Simulation summary

Task: estimate the DFT (r2SCAN) result for zirconium-site bismuth (Bi_Zr) (next to 3 C and 3 N) in Hf₅Zr₂C₃N₄ (Cm, #8) (1-in-6 replacement).
Answer: substitution energy 7.2 eV